Simulation summary

Task: estimate the optB88-vdW on rev-vdW-DF2 geometries result for an ordered monolayer of the phosphonic acid C11H25O4P (R-PO(OH)2 → RPO3H* + ½ H2, R = 11-hydroxyundecyl) on clean Pt(111) (3.75 molecules/nm², 1 per cell) (remark: not checked against measurements; noisy by about 0.05 eV).
Answer: surface work function prior to functionalisation 6.00 eV

Q: What does DD-PBE0 give for interstitial O in amorphous In-Ga-Zn oxide (In:Ga:Zn = 3:1:2) (at a site where it rests at charge 0 as a peroxide ion, with O bonded to Ga at 1.86 Å, In at 2.27 Å, and O bonded to Zn at 2.02 Å, In at 2.32 Å) (remark: a learned potential made the glass; not checked against measurements, and a related check on crystals missed; a single hole may be bound too weakly; one site in one model)?
A: The correlation energy U including structural relaxation is -1.07 eV.

Q: What does DFT-r2SCAN give for an O atom (bonded to 2 In and 2 Zn; 3.54 Å from the defect) at an O vacancy (charge 0; the missing O was bonded to 1 In and 3 Zn; nearest metals Zn at 1.5 Å, Zn at 1.6 Å, Zn at 1.6 Å, In at 2.4 Å and Zn at 3.6 Å) in a-InGaZnO (In:Ga:Zn = 1:1:4) (remark: such values missed their lab check; a learned potential made the glass; the sign means little, as η is near 1)?
A: The nuclear quadrupole coupling constant C_Q of ¹⁷O is 2.87 MHz and the ηQ is 0.96.

Task: estimate the r²SCAN+rVV10 result for a free-standing (001) film of 6 cation layers cut from polar orthorhombic (Pca21) ZrO2 (polar axis c, 1×2 cell, with 2 × (OH⁻ added on the positive face and H⁺ added on the negative face), doped with 2 Sm for Zr and 1 O vacancy per 53 Å² cell, dopants in the outermost cation layer at the polarization's negative face) (remark: not checked against measurements).
Answer: average effective coordination number (ECN) of samarium atoms 5.35, mean distance from Sm to its bonded neighbours 2.295 Å, average Bader effective charge of Sm 2.15 e, Sm–Sm nearest-neighbour separation 5.20 Å, minimum distance between Sm and the oxygen vacancy 1.84 Å and mean per-bond change in bond vector at large distances from the dopants 0.01 Å

Task: estimate the r²SCAN+rVV10 result for the reaction Si-Si + H2 → Si-H + H-Si of one molecule with one Si-Si bond in a-SiOₓ (x = 1.5, Si44O66 model) (at one 2.36 Å bond picked for a low transition state and for a low product, with the attacked Si bonded to 2 O and 2 Si, and the leaving Si to 2 O and 2 Si at angles of 100°, 101° and 108° to the bond, before the molecule comes) (remark: the glass is a bond-switching model).
Answer: Bader effective charge of the Si being attacked 1.43 e and q_Bader(leaving Si) 1.66 e

Task: estimate the LAK on r²SCAN geometries result for an O atom (bonded to 3 In and 1 Zn at 1.96 to 2.24 Å) in a-InGaZnO (In:Ga:Zn = 3:2:1) (sample 6, generated by quenching, no defect introduced) (remark: such values missed their lab check; a learned potential made the glass).
Answer: nuclear quadrupole coupling constant C_Q of ¹⁷O -1.90 MHz

Task: estimate the rev-vdW-DF2//r²SCAN+rVV10 result for the etch step F(g) → F (on its neighbour Si), with none of the surface's bonds parted (the first reaction of F• near the C-Si back bond of (*Si)2(*SiF)CF; C in place of the reacting Si atom) on (2×1) Si(100) with F on every dimer atom, one each (simulation cell with a 1.18 nm² cross-section parallel to the surface) (remark: not checked against measurements; a structure isn't fully relaxed; its electronic state is in doubt).
Answer: ΔE_rxn (separated reactants → product) -3.76 eV

Task: estimate the harmonic transition-state theory on rev-vdW-DF2 result for the reaction Sc(Me-amd)Cp2* → Sc(cyclo[CCHCHCHCH])(Me-amd)(Cp)* + H* on Al/Sc-terminated Al3Sc(111) precovered with 10.3 Sc per nm² (2.03 nm² cell, Me-amd: N,N'-dimethylacetamidinate) (remark: this method missed its lab check on clean surfaces' barriers; the program warned about an electronic state; an adsorbate's ring lies on the surface, and has nearly left its metal; an adsorbed state may be short-lived; it may split as it lands; the barrier may be far too high, as the path may not begin at the reactant's lowest pose; the surface itself rearranges; the barrier may be far too high, as the top wasn't joined to the reactant; no saddle, as the path falls straight to the products; may be too fast, as any rise to the separated fragments isn't counted).
Answer: log10 k_fwd (s⁻¹) at 200 °C 9.9, log10 k_fwd (s⁻¹) at 300 °C 10.2 and log10 k_fwd (s⁻¹) at 400 °C 10.5

Q: What does B3LYP-D4/C-PCM give for the HF2⁻ cleavage TS of the Ge-Si bond of the SiGe cluster model GeH2(SiH3)-SiH3 in aqueous solution (no further explicit waters, etchant at 1 mol/L, direct path with no adduct; at this point: 2 Ge-F bonds form, Ge-Si breaks and H transfer)?
A: The distance between the central Ge and the leaving Si is 3.526 Å, the modulus of the imaginary frequency ωi is 293 cm^-1, the d(Ge–F) of the forming bond is 1.835 Å and the angle between the forming bond and the leaving-group bond is 159 degrees.

Task: estimate the DFT-PBEsol result for gallium(III) oxide (R-3c, #167) (α-Al2O3 structure type, tensile axis ∥ [10-10], other σij = 0).
Answer: true stress at 12.5% elongation 15.9 GPa

Q: What does HISS give for interstitial Si near the interface of Si4O5N2 on Si(001) (Δz = 1.6 Å into Si from interface 1, 5 Si bonded in the +2 state, 4 Si in the -1 state) (remark: one site in one model; the defect moves or rebonds away from this site; its depth differs with its charge; the same calculation in HSE06 missed its lab check)?
A: The effective Hubbard correlation energy U of the defect at charge +1 is 0.43 eV.

Task: estimate the transition-state theory on RPBE with r²SCAN+rVV10's prefactor result for isolated Co(ads) at step B (triangular microfacet) of Au(111) (remark: the same calculation in r2SCAN+rVV10 missed its lab check on barriers).
Answer: hop frequency per pathway along the bottom of the step at 25 °C 9.8e+07 s⁻¹, hop frequency per pathway along the bottom of the step at 100 °C 7.6e+08 s⁻¹, hop frequency per pathway along the bottom of the step at 250 °C 7.9e+09 s⁻¹ and hop frequency per pathway along the bottom of the step at 400 °C 2.9e+10 s⁻¹

Q: What does r²SCAN+rVV10 with HSE06 band edges give for Mn(Ge) in cristobalite-like germanium diselenide (I-42d, #122) (optimal growth conditions for doping, Mn at -1.79 eV and Ge at -0.51 eV on a chemical-potential scale where the pure elements are 0) (remark: an unsure finite-size correction; not checked against measurements)?
A: The E_f(q = -4, EF = E_VBM) is 8.75 eV.

Task: estimate the LAK on r²SCAN geometries result for an In atom (neighbours O at 2.10, 2.13, 2.17, 2.20 and 2.22 Å; nearest metal Zn at 2.99 Å; 2.16 Å from the defect) at an O vacancy with one H 2.7 Å away (charge 0; as H on metal; the missing O was bonded to 1 In and 3 Zn; the metals nearest to the vacant site are Zn at 1.9 Å, Zn at 2.0 Å, In at 2.2 Å, Zn at 2.2 Å and Zn at 3.1 Å) in a-InGaZnO (In:Ga:Zn = 5:1:6) (remark: a learned potential made the glass; it may ionize in a larger cell; this form is never the stable one in HSE06).
Answer: integrated s spin density within the atom's PAW sphere 0.004 electrons, α minus β p-electron population in the atom's PAW sphere 0.002 electrons and d component of the site-projected spin magnetisation (PAW sphere) 0.002 electrons

Q: What does rev-vdW-DF2//r²SCAN+rVV10 give for XeF2 adsorbed on bare GaN(10-10) (coverage 1.01 per nm², reacted: split into Xe (unbound) and 2 × F (on Ga), 2 Xe-F bonds opened) (remark: not checked against measurements; other products may be lower)?
A: The ΔE_ads, reactive, from the gas phase (exothermic < 0) is -4.35 eV.

Task: estimate the RPBE//r²SCAN+rVV10 result for the reaction Si2H6(g) → SiH3* + SiH3* (dissociative adsorption) at two neighbouring top atoms (bare Si and bare Si) on 4H-SiC(0001), otherwise H-terminated (cell cross-section 0.98 nm² parallel to the surface) (remark: not checked against measurements; its electronic state is in doubt).
Answer: reaction energy ΔE, separated reactants → product -1.76 eV

Task: estimate the DFT-PBEsol result for a 4-atom Sn cluster on monolayer WS2 (unreacted with the surface) (remark: the same calculation in r2SCAN+rVV10 missed its lab check; the flat form isn't level).
Answer: energy of the heaped or upright form relative to the flat-lying form 0.02 eV

Task: estimate the DFT-HSE06 result for Hg(Si) in zinc-blende SiGe (an ordered alloy, charge -1, spin 1/2, about Cs symmetry, nucleus: Ge with 4 Si at 2.40 to 2.41 Å, 3.82 Å from the atom with the most spin, mean of 2 alike) (remark: sensitive to the k-mesh; the isotropic part lacks core polarization).
Answer: germanium-73 hyperfine tensor eigenvalue closest to zero -6.27 MHz, ⁷³Ge hyperfine principal value A2 (ordered by magnitude) -6.52 MHz and germanium-73 hyperfine interaction along the principal axis of strongest coupling -12.8 MHz

Q: What does PBE0-D3(BJ) on r²SCAN+rVV10 geometries give for the reaction Zn-O + NH3 → Zn-NH2 + H-O of one molecule with one Zn-O bond in InGaZnO4 in non-crystalline form (at one 1.95 Å bond picked for a low transition state and for a low product, with the attacked Zn bonded to 4 O, and the leaving O to 2 Zn, 1 Ga and 1 In at angles of 90°, 104° and 157° to the bond) (remark: not checked against measurements; a learned potential made the glass; other bonds change too; the search is unsure in glasses with a metal)?
A: The energy of the pre-reaction complex relative to the gas-phase molecule and the bare glass is -0.86 eV.

Task: estimate the RPBE ΔSCF on r²SCAN+rVV10 geometries result for a surface Al atom (bonded to 6 Al, and to N of the adsorbate; 0.6 Å above the adsorbate-free surface's top heavy atom; one of 2 alike) beside intact adsorbed ZrCp(NMe2)3 on clean Al(111) (surface coverage 0.91 nm⁻²) (remark: its lab check passed, but had no case like this; partly dissociated, with a bond stretched by over 18%).
Answer: BE(Al 2p3/2) relative to the Fermi edge with single-line experimental calibration 72.95 eV and EB(Al 2p3/2) − EB(substrate Al 2p3/2) 0.30 eV

Task: estimate the rev-vdW-DF2 result for the reaction 3 Al(CH3)3(g) + ZrI4(g) → ZrAl3(s) + 5/2 C2H6(g) + 4 CH3I(g) (remark: this method missed its lab check, putting depositions too far uphill).
Answer: electronic energy of reaction 1.48 eV, thermodynamic driving force as ΔG of reaction at 200 °C, each gas at 1 bar 1.18 eV, thermodynamic driving force as ΔG of reaction at 300 °C, each gas at 1 bar 1.08 eV and thermodynamic driving force as ΔG of reaction at 400 °C, each gas at 1 bar 0.99 eV

Q: What does LC-ωPBE-D3(BJ)/SMD//B3LYP-D4 give for the aqueous cleavage of the Si-O bond of Si(CH=CH2)(CH3)2-OSiH3 (a cluster model of a silylated oxide or low-k film) by F⁻ (3 additional explicit H₂O, etchant at 1 mol L⁻¹, associative reaction path) (remark: this method missed its lab check)?
A: The Gibbs free energy of association of the separated reactants into the reactant complex at 25 °C is 36.9 kJ mol⁻¹, the relative Gibbs energy of TS1 (Si-F formation, 25 °C, separated reactants taken as zero) is 93.2 kJ mol⁻¹, the ΔG(separated reactants → intermediate adduct) at 25 °C is 80.2 kJ mol⁻¹, the free energy of the second transition state (Si–O bond breaking) relative to the isolated reactants at 25 °C is 84.1 kJ mol⁻¹ and the ΔG of the product complex vs. separated reactants (25 °C) is 63.7 kJ mol⁻¹.

Q: What does a mean-field microkinetic model on RPBE//rev-vdW-DF2 (worse than guessing on published processes) give for thermal ALD of MoSi2 on Mo/Si-terminated tetragonal MoSi2(110) from MoI4, then SiHCl3, then H2 (doses: 10 Pa for 2 s then 100 Pa for 10 s then 100 Pa for 10 s, with 5 s purges) (remark: this model missed its lab check; growth from the precursor alone may be false; some by-products' volatility is assumed; self-limited growth)?
A: The net growth per cycle of molybdenum at a deposition temperature of 200 °C is 0.63 atoms/nm², the net growth per cycle of silicon at a deposition temperature of 200 °C is 1.3 atoms/nm², the net growth per cycle of molybdenum at a deposition temperature of 300 °C is 2.9 atoms/nm² and the net growth per cycle of silicon at a deposition temperature of 300 °C is 5.8 atoms/nm².

Task: estimate the DFT-r2SCAN result for interstitial O in amorphous In-Ga-Zn-O with an In:Ga:Zn atomic ratio of 2:1:2 (at a site where it rests at charge 0 as a peroxide ion, with O bonded to Zn at 1.99 Å, Zn at 2.05 Å, and O bonded to Ga at 2.10 Å, In at 2.24 Å, Zn at 2.25 Å) (remark: a learned potential made the glass; not checked against measurements, and a related check on crystals missed; a single hole may be bound too weakly; one site in one model).
Answer: correlation energy U including structural relaxation -0.31 eV